Simulation summary

r²SCAN gives HgK2Te2(001) (C2/m, no. 12) (slab thickness = 8.4 Å) an electron affinity of 1.9 eV.
HSE06 predicts that SnAgFrCl5F (P1, no. 1) (remark: doubtful: two programs disagree under PBEsol) has a theoretical band gap of 3.7 eV.